First-principles data

HSE06 gives a (10-10)-oriented surface of CoNi2Ga6 (P-3m1, #164) (13.8 Å thin film) a work function of 4.31 eV.